Simulation summary

| Formula | Symmetry | Case | Functional | Remark | Result | measured |
|---|---|---|---|---|---|---|
| La2AsSe | Fmmm | - | HSE | - | density of states within about 0.4 eV of the Fermi level 0.336 states/eV per atom | - |
| Hf2Zr2Pt3Au | Pmm2 | - | r²SCAN | - | density of states within about 0.4 eV of the Fermi level 0.805 states/eV per atom; energy relative to the I4mm order -10.73 meV/atom | - |
| Y4RuNi3 | I4/mmm | +1.5% biaxial strain in the (001) plane | HSE | - | density of states within about 0.4 eV of the Fermi level 0.496 states/eV per atom | - |
| CrN | I4/mmm | - | r²SCAN | - | density of states within about 0.4 eV of the Fermi level 0.139 states/eV per atom; largest spin moment on one atom 2.655 μB | CrN (phase not stated): ordered moment = 2.36 μB (for Cr, 4.2 K, low-temperature distorted phase, neutron diffraction) |
| InAu2Bi | Pmma | - | GGA-PBEsol | - | density of states within about 0.4 eV of the Fermi level 0.387 states/eV per atom; energy relative to the Pmmn order 24.70 meV/atom | - |
| LaCeCu2Si2 | P-6m2 | - | HSE12s | - | density of states within about 0.4 eV of the Fermi level 0.340 states/eV per atom; spin polarisation near the Fermi level 7.91 %; largest spin moment on one atom 0.991 μB | - |
| Mn6B2Si | Immm | -2.4% biaxial strain in the (100) plane, other dimensions held | r²SCAN | - | density of states within about 0.4 eV of the Fermi level 0.958 states/eV per atom; energy relative to the unstrained cell 26.29 meV/atom; mean in-plane stress, positive in tension -19.57 GPa | - |
| Cu2CoS3 | Pmmn | +1% uniaxial strain along [001] | GGA-PBEsol | - | density of states within about 0.4 eV of the Fermi level 0.670 states/eV per atom; energy relative to the unstrained cell 0.172 meV/atom; uniaxial stress, positive in tension 0.256 GPa | - |
| Pd2AuTl | P42/mmc | - | WC | - | density of states within about 0.4 eV of the Fermi level 0.380 states/eV per atom | - |
| TaSe5 | Cmcm | at 1.5 GPa | r²SCAN+D3(BJ) | - | density of states within about 0.4 eV of the Fermi level 0.338 states/eV per atom | - |
| Y3Pd2Al7 | R-3m | - | DFT-LDA | - | density of states within about 0.4 eV of the Fermi level 0.495 states/eV per atom | - |
| Pd3Cd7 | Im-3m | on the lattice of Pd3Ga7 | GGA-PBEsol | doubtful | density of states within about 0.4 eV of the Fermi level 0.326 states/eV per atom | - |
| MnNi5Al | P4/mmm | - | r²SCAN | not the ground state | density of states within about 0.4 eV of the Fermi level 0.932 states/eV per atom; spin polarisation near the Fermi level -21.63 %; largest spin moment on one atom 3.602 μB | - |
| Ir2CoRuSi2 | P3m1 | - | r²SCAN | - | density of states within about 0.4 eV of the Fermi level 0.617 states/eV per atom | - |
| PuAl3 | R-3m | - | r²SCAN | not the ground state | density of states within about 0.4 eV of the Fermi level 0.767 states/eV per atom; spin polarisation near the Fermi level 49.56 %; largest spin moment on one atom 5.029 μB | - |
| TiNbO4 | C2/m | - | BEEF-vdW | doubtful: the average over energy may be far from the value at the Fermi level itself, and can even change the other way | density of states within about 0.4 eV of the Fermi level 0.548 states/eV per atom | - |